According to GW (G0W0@HSE06), NiZn2O3 (P-3m1) has a calculated energy gap of 3.20 eV. At the DFT (PBEsol) level, SnBePSb (Cc) (on the lattice of BeSnPAs) shows an electronic DOS in a window of about ±0.2 eV centered on the Fermi energy of 0.041 states/eV per atom, a shear modulus (VRH average) of 41.58 GPa, a modulus of elasticity (Hill average) of 109.5 GPa, a Poisson's ratio from the Hill-averaged bulk and shear moduli of 0.316, a longitudinal acoustic velocity (polycrystalline average) of 5.240 km s⁻¹ and a transverse acoustic velocity v_T in polycrystalline form of 2.716 km s⁻¹. At the PET-OMAD-S (machine-learned potential) level, YGe2 (P6/mmm) shows a ΔH_f of -0.59 eV/atom. At the r2SCAN+D3(BJ) level, Ga5In3Se5S3 (P3m1) (+0.75% biaxial strain in the (0001) plane) shows a strain component in the direction normal to (0001) of -0.519 %. At the PET-OMAD-S+D3(BJ) (machine-learned potential) level, SnZnRb2Te4 (I-42m) (on the lattice of Rb2CdSnTe4) shows an elastic modulus C44 of 12.60 GPa, a Poisson's ratio from the Hill-averaged bulk and shear moduli of 0.232, a longitudinal acoustic velocity (polycrystalline average) of 2.665 km s⁻¹, a transverse acoustic velocity v_T in polycrystalline form of 1.574 km s⁻¹ and a Debye temperature Θ_D from the average sound velocity of 163.3 K. According to HSE06 hybrid DFT, Sc5SiTe4 (I4/m) (+3% biaxial strain in the (001) plane) has a cell volume per atom of 25.6 Å^3/atom. According to r2SCAN+D3(BJ), Re2W2Se5Te3 (P3m1) has an electronic DOS in a window of about ±0.4 eV centered on the Fermi energy of 0.370 states/eV per atom, a spin polarization near E_F of 29.62 % and a maximum local spin moment of 0.816 μB. At the MACE-MPA-0 (machine-learned potential) level, Al2TiLa3O9 (P-3m1) (-3% biaxial strain in the (11-20) plane) shows a cell volume per atom of 11.0 Å^3/atom. According to r2SCAN meta-GGA, Ta6VCrMn8 (I4/mmm) (remark: without LO-TO splitting) has a highest phonon wavenumber at q = 0 (without LO–TO splitting) of 329 cm^-1. At the r2SCAN meta-GGA level, SrBiFeSnO6 (R3) (remark: not the ground state) shows an elastic modulus C44 of 68.99 GPa, a maximum local spin moment of 4.061 μB, a Poisson's ratio from the Hill-averaged bulk and shear moduli of 0.296, a longitudinal acoustic velocity (polycrystalline average) of 5.638 km s⁻¹, a transverse acoustic velocity v_T in polycrystalline form of 3.032 km s⁻¹ and a Debye temperature Θ_D from the average sound velocity of 429.5 K. According to SevenNet-0+D3(BJ) (machine-learned potential), Zr3HfY4O14 (R-3m) has a cell volume per atom of 13.2 Å^3/atom. According to EAM (force field), Cu3Pt2 (R-3m) has a shear modulus (VRH average) of 44.56 GPa, a modulus of elasticity (Hill average) of 122.1 GPa, an elastic modulus C11 of 230.5 GPa, an elastic modulus C12 of 128.2 GPa, an elastic modulus C13 of 107.5 GPa and an elastic modulus C33 of 257.4 GPa.